Computed values

* α-quartz silicon(IV) oxide, complex formed by Sn on the Si site and Al on the Si site, charge +1, spin 1, about C1 symmetry, nucleus: O with 1 Si at 1.60 Å and 1 Al at 1.67 Å, 2.74 Å from the atom with the most spin: r²SCAN on HSE06 geometries (remark: HSE06, which gave the structure, may spread the hole too far; in a test radical the isotropic part was over 25% off the all-electron value) ¹⁷O A_iso -6.98 MHz, electron–nuclear dipolar coupling constant T for ¹⁷O (A∥ = A_iso + 2T) -7.81 MHz
* wurtzite gallium mononitride (P63mc, hexagonal), complex formed by a N-site vacancy and S on the N site, charge +1, spin 1/2, about C1 symmetry, nucleus: Ga with 4 N at 1.94 to 1.95 Å, 3.16 Å from the atom with the most spin: HSE06 hybrid DFT (remark: the isotropic part lacks core polarization) gallium-69 hyperfine parameter along the principal axis of weakest coupling 49.4 MHz, intermediate-magnitude principal value of the ⁶⁹Ga hyperfine tensor 49.6 MHz, ⁶⁹Ga A-tensor eigenvalue of largest magnitude 61.6 MHz
* amorphous ZrO2/amorphous Al2O3 heterostructure, O atom (bonded to 3 Al at 1.74 to 1.85 Å; 2.4 Å from the defect's centre; 3.0 Å into the amorphous Al2O3 from the interface) at an O vacancy (charge 0; 2.0 Å into the amorphous Al2O3 from the interface) in a stack: r²SCAN ΔSCF on HSE06 geometries (remark: atoms' shifts narrowly missed their lab check; one small model of the interface; includes this model's interface dipole) core-level shift (CLS) of O 1s from its mean binding energy inside the pristine (defect-free) amorphous ZrO2 0.88 eV
* zirconium boride (P6/mmm, hexagonal), Si on the B site, element-rich limits at μi = μi(pure element) or where a vacancy formation energy reaches zero, other compounds neglected: r2SCAN meta-GGA (remark: not checked against measurements; may not be converged with the cell's size) heat of solution of bulk silicon at the Zr-rich limit 0.60 eV, heat of solution of bulk silicon at the B-rich limit 2.20 eV
* O_i point defect near the interface of a-HfO2 on a-InGaZnO4, in a-InGaZnO4, 5.9 Å from interface 2, bonded to 1 In, 1 O and 1 Zn for q = 0, to 1 Ga, 1 In and 1 Zn for q = -2: TASK (remark: one site in one model; its depth differs with its charge; the same calculation in HSE06 missed its lab check) effective Hubbard correlation energy U of the defect at charge -1 -0.55 eV
* amorphous Ta2O5 with 4.7 OH per nm², Si atom (in Cl3Si; bonded to 3 Cl, and to O of the surface) of reacted SiCl4 (split into Cl3Si (on O) and Cl (with no bond to the surface)), coverage 0.79 per nm²: PBEsol ΔSCF on r²SCAN+rVV10 geometries (remark: not checked against measurements; one small patch, and a learned potential made the glass; the surface is metastable, as it has a lower form; other products may be lower) EB(Si 2p3/2) − EB(Si 2p3/2 of Si bonded to 4 Cl in gas-phase SiCl4) -2.65 eV
* Ta substituting for W at the (103)[010] symmetric tilt grain boundary in C11b WSi2, most stable site, one solute atom per 1.00 nm²: r2SCAN meta-GGA minimum Ta-Si distance from the solute 2.61 angstrom, minimum Ta-W distance from the solute 3.20 angstrom, Bader charge on the Ta solute atom 0.84 e, Voronoi volume of the Ta solute 13.7 Å3
* H2O2 cleavage of the Si–N bond in SiF3–N(SiH3)2 (Si3N4 cluster model) in aqueous solution, without O–O bond scission, 3 added explicit waters, c(etchant) = 1 mol/L, along the associative path: LC-ωPBE-D3(BJ)/SMD//B3LYP-D4 (remark: this method missed its lab check) Gibbs free energy of the product complex relative to the separated reactants at 25 °C 1.4 kJ mol⁻¹
* the gas-phase dissociation YCl2(NHtBu) → YCl(NHtBu) + Cl: PBE0-D3(BJ)//ωB97X-D3(BJ) (remark: not checked against measurements) BDE at 0 K 5.32 eV
* C dangling bond (backed by three Si, a C adatom over a second-layer C) with added Cl near the interface of SiO2 on the polar faces of 4H-SiC, depth 0.4 Å in a-SiO2 from interface 1, on Si-face 4H-SiC (0001): HISS (remark: one site in one model; shallow levels aren't counted; a lower structure may be missing; the passivant also bonds to other atoms; the defect moves or rebonds away from this site) stable charge state at the VBM of 4H-SiC 2 e, stable charge state at the CBM of 4H-SiC 0.00 e
* gas-phase reaction of SiF2(CH3)(N(CH3)2) with HF giving SiF3N(CH3)2 and CH4: PW6B95-D3(BJ)//ωB97X-D3(BJ) enthalpy of reaction at 298 K -146.3 kJ mol⁻¹
* non-crystalline In–Ga–Zn oxide with [In]:[Ga]:[Zn] = 3:1:1, metal atom (of those within 4 Å) whose 1s level changes most at interstitial H (charge +1): HSE06 ΔSCF on r²SCAN geometries (remark: not checked against measurements; a learned potential made the glass; without the cell's charged background, about 0.2 eV higher per unit of positive charge; some sites aren't minima in HSE06; some sites include a lasting rearrangement of the glass) mean In 3d core-level binding-energy shift over 22 In sites (relative to the In mean in the defect-free film) 0.23 eV, minimum In 3d core-level binding-energy shift over 22 In sites (relative to the In mean in the defect-free film) -0.40 eV, In 3d core-level shift (CLS) from the mean In 3d BE of the defect-free film, maximum across the 22 sites that are In 0.72 eV, ΔEB(In 3d) relative to the In average in the defect-free film (mean of the 8 sites coordinated to 5 O) 0.38 eV, ΔEB(In 3d) relative to the In average in the defect-free film (mean of the 13 sites coordinated to 6 O) 0.12 eV
* HF2⁻-induced Si–Si cleavage of Si(SiH3)F2-SiH3 in water (cluster model for Si), 4 added explicit waters, c(etchant) = 1 mol/L, associative path instead of the lowest path located: ωB97M-V/SMD//B3LYP-D4 (remark: this method missed its lab check; rough, as a constrained structure stands in for a saddle) Gibbs free energy barrier at 25 °C (largest rise from the reactants or any preceding minimum) 57.2 kJ mol⁻¹
* amorphous InGaZnO4 generated with a cooling rate of 3 K/ps, Ga atom (with a share of the trapped electrons; neighbours O at 1.84, 1.96 and 1.97 Å; nearest metal Zn at 2.44 Å; 1.64 Å from the defect) at an O vacancy holding one H (charge -1; as H on metal; the missing O was bonded to 2 Ga and 2 Zn; nearest metals Ga at 1.6 Å, Zn at 1.7 Å, Zn at 2.0 Å, Ga at 2.5 Å and Zn at 3.4 Å): r2SCAN meta-GGA (remark: a learned potential made the glass; it may ionize in a larger cell; metals trap two of the electrons, and in HSE06 such forms are almost never as stable as charge +1) sphere-projected s population difference for the same atom (defective minus defect-free) 0.12
* the reaction Cu(CF3C(O)CC(CF3)O)(cod)* → Cu(cod)* + CF3C(O)CC(CF3)O* on Al/Cu-terminated θ-CuAl2(101), cod: 1,5-cyclooctadiene: harmonic transition-state theory on RPBE//rev-vdW-DF2 (remark: the saddle has no imaginary mode on a rigid slab) 200 °C forward rate constant, log10(k/s⁻¹) 11.2, 300 °C forward rate constant, log10(k/s⁻¹) 11.5, 400 °C forward rate constant, log10(k/s⁻¹) 11.6, common logarithm of the rate constant of the back reaction in s⁻¹ per site, at 300 °C and unit coverages 7.3
* normal spinel magnesium aluminium oxide, Rh on the Mg site: r2SCAN meta-GGA d_min(Rh–O), q = -3 1.96 angstrom, Rh displacement from the ideal lattice site, charge state -3 0.81 angstrom
* Ga_i point defect near the interface of a-Al2O3 on a-InGaZn4O7, 4.7 Å into the amorphous Al2O3 from interface 1, bonded to 5 O at charge +3, bonded to 1 Al + 2 O at charge +1: HSE06 hybrid DFT (remark: one site in one model) total spin magnetisation in charge state +2 1 μB, d_min of the Ga atom (bond to O, q = +2) 1.873 angstrom, IAO charge of the Ga atom, charge state +2 0.84 e, maximum on-site spin moment from Hirshfeld partitioning, on Ga, charge state +2 0.48 μB
* amorphous In-Zn oxide (In:Zn = 1:1), O atom (neighbours Zn at 1.97 Å (which has 4 O), Zn at 2.02 Å (4 O), In at 2.15 Å (5 O), In at 2.32 Å (5 O)), defect-free, quenched sample 5: HSE06 ΔSCF on r²SCAN geometries (remark: not checked against measurements; a learned potential made the glass) O 1s XPS binding energy shift vs. the mean over O atoms in the defect-free film 0.16 eV
* aluminium trifluoride, F recoil, α-AlF3, 2 Al neighbours, 176-atom supercell at 0 K, PKA direction ≈3° from [10-10], 49° from the closest bond direction, impact parameter 0.3 Å with the F atom 5.0 Å ahead, single trajectory at E_PKA = 29.7 eV: r²SCAN molecular dynamics kinetic energy of the primary knock-on atom at 3.24 fs 27.74 eV, kinetic energy of the primary knock-on atom at 4.55 fs 25.70 eV, kinetic energy of the primary knock-on atom at 6.56 fs 21.18 eV, kinetic energy of the primary knock-on atom at 9.47 fs 12.40 eV, kinetic energy of the primary knock-on atom at 14.13 fs 7.01 eV, kinetic energy of the primary knock-on atom at 20.36 fs 5.28 eV
* amorphous In-Zn mixed oxide with a molar In-to-Zn ratio of 5:1, O atom (bonded to 3 In and 1 Zn at 1.96 to 2.22 Å), defect-free quenched configuration #3: r2SCAN meta-GGA (remark: such values missed their lab check; a learned potential made the glass) ¹⁷O quadrupole coupling C_Q (eQV_zz/h) -2.19 MHz, quadrupolar asymmetry parameter ηQ 0.45
* aqueous cleavage of the Ge-Ge bond of GeH3-GeH3 (a cluster model of germanium) by water (helped by H3PO4), 1 M etchant, +3 explicit H2O, direct reaction, no adduct formed: ωB97M-V/SMD//B3LYP-D4 (remark: this method missed its lab check) electronic energy of the pre-reaction complex with respect to the separated reactants -24.6 kJ mol⁻¹, electronic energy of the first transition state relative to the separated reactants (Ge-O forms, Ge-Ge breaks and H transfer) 130.7 kJ/mol, electronic energy of the post-cleavage intermediate (new group on the central atom) minus the sum of the electronic energies of the isolated reactants 123.3 kJ mol⁻¹, electronic energy ΔE of the second TS (transfer of 2 H) measured from the separated reactants 133.8 kJ mol⁻¹, electronic energy change from the isolated reactants to the product complex 1.5 kJ mol⁻¹
* monoclinic hafnium(IV) oxide, complex formed by an O-site vacancy and Ba on the Hf site, O sublattice position coordinated by 3 Hf atoms, mean separation 2.08 Å, total spin magnetization 0 μB (charge state +2), 1 μB (charge state +1): HISS (remark: one charge is never the lowest (negative U); from an extrapolated curve; such values missed their lab check) E_rel (q = +2, from the q = +1 geometry) 3.28 eV
* amorphous In-Ga mixed oxide with a molar In-to-Ga ratio of 1:5, O atom (bonded to 3 Ga; to 4 Ga without the defect; 3.79 Å from the defect) at an O vacancy holding one H (charge +1; as H on metal; the missing O was bonded to 3 Ga; nearest metals Ga at 1.8 Å, Ga at 2.0 Å, Ga at 2.1 Å, Ga at 3.1 Å and Ga at 3.6 Å): r2SCAN meta-GGA (remark: such values missed their lab check; a learned potential made the glass) ¹⁷O quadrupole coupling C_Q (eQV_zz/h) 5.25 MHz, quadrupolar asymmetry parameter ηQ 0.12
* one Ne atom on free-standing monolayer 1H-MoS2 with a vacancy of one Mo and three of its S neighbours (cut from the upper face): r²SCAN+rVV10 (remark: r2SCAN+rVV10 missed its lab check on the few such cases measured; the defect has reconstructed, with an atom moved to another site) energy at the translocation transition state relative to the isolated gas species and membrane 2.60 eV, physisorption adsorption energy at the upper-surface minimum, negative if favorable -0.089 eV, adsorption energy (in its physisorption well on the way out below, negative if bound) -0.098 eV, permeation barrier measured from the upper-side physisorbed state 2.69 eV